First-principles data

At the r2SCAN+rVV10//rev-vdW-DF2 level, Al(N(CH3)2)(acac)* decomposition to Al(N(CH3)2)* + acac* over NiAl(110) (Al/Ni-terminated) (acac: acetylacetonate) (remark: the same calculation in rev-vdW-DF2 missed its lab check) shows a forward activation barrier from the adsorbed reactant of 2.04 eV. At the r2SCAN+rVV10 level, Be-substituted m-phase Hf0.5Zr0.5O2 (P21/c) with a Be cation fraction of 3.12% and a compensating O-vacancy fraction of 1.56% (cell and ions relaxed to zero stress, single Zr16Hf15BeO63 SQS cell) (remark: not checked against measurements) shows a bulk modulus (Voigt–Reuss–Hill average) of 184 GPa and a GH of 93 GPa. At the HSE06 (partly with r2SCAN force constants) + T-matrix and Boltzmann transport level, the B_Ga defect in GaP (neutral point defects, number density 1·10²⁰ cm⁻³) (remark: the same calculation in r2SCAN missed its lab check) shows a thermal conductivity (lattice part, 200 K) of 90.7 W m⁻¹ K⁻¹, a thermal conductivity (lattice part, 400 K) of 49.9 W m⁻¹ K⁻¹ and a thermal conductivity (lattice part, 600 K) of 34.4 W m⁻¹ K⁻¹. At the DFT-HSE06 level, Pca2₁ Hf0.5Zr0.5O2 with 6.25% Sc on cation sites and 3.12% F on anion sites (mechanically free, single Hf15Zr15Sc2O62F2 SQS, monodomain, long axis as 1, polarization as 3, sign of P taken from the fluorite reference) (remark: not checked against measurements) shows a piezoelectric strain coefficient d33 of -1.4 pm/V, a piezoelectric strain coefficient d31 of -4.1 pm/V, a piezoelectric strain coefficient d32 of -2.0 pm/V, a piezoelectric strain coefficient d15 of -4.0 pm/V, a piezoelectric strain coefficient d24 of 5.6 pm/V and a substrate-clamped piezoelectric response d33,f along c of -3.11 pm/V. According to r2SCAN+rVV10, H2 adsorbed on hydroxylated monoclinic ZrO2(-111), with 4.5 bridging OH per nm², carrying the product of O-H* + RuO4 → O-RuO3(OH)* (1.33 nm² periodic slab model) (remark: not checked against measurements) has a molecular ΔE_ads (negative for binding) of -0.10 eV. At the r2SCAN+rVV10 level, the reaction [C4H9O3P]H* + HfCl4 → [C4H9O3P]HfCl3* + HCl at a full inhibitor layer of butylphosphonic acid (bound by BuPO3H2 + OH* → PC4H10O3* + H2O; 3.4 per nm²) on amorphous MoO3 with 4.1 OH per nm² (a model of molybdenum's native oxide) (1.46 nm² cell) (remark: not checked against measurements; a chelated product may be lower; one patch of a glass that a learned potential made) shows a ΔEr for forming the adsorbed products from the non-interacting reactants of -1.18 eV and an overall reaction energy, separated reactants to separated products of -0.93 eV. At the r2SCAN+rVV10 level, the reaction La-O + H2O → La-OH + H-O of one molecule with one La-O bond in LaAlO3 in the amorphous state (for one 2.48 Å La–O linkage taken as typical, its attacked La having 8 bonds to O and its outgoing O bridging 4 La at 94°, 98° and 147° to the linkage) (remark: barely checked against measurements; a learned potential made the glass; other bonds change too; probably about 0.2 eV too low, to judge by coupled cluster on molecules; the search is unsure in glasses with a metal; the attacked bond doesn't fully break) shows a TS energy (relative to the isolated molecule and bare glass) of -0.06 eV and an energy barrier relative to the most stable pre-reaction complex at the bond of 0.20 eV. At the optB88-vdW//rev-vdW-DF2 level, the reaction Al(CH3CH(CH2)CH3)(iPr-amd)* → Al(iPr-amd)* + CH3CH(CH2)CH3* on Al-terminated θ-CuAl2(001) (iPr-amd: N,N'-diisopropylacetamidinate) (remark: the same calculation in rev-vdW-DF2 missed its lab check; the saddle has no imaginary mode on a rigid slab) shows a forward activation barrier from the adsorbed reactant of 0.95 eV.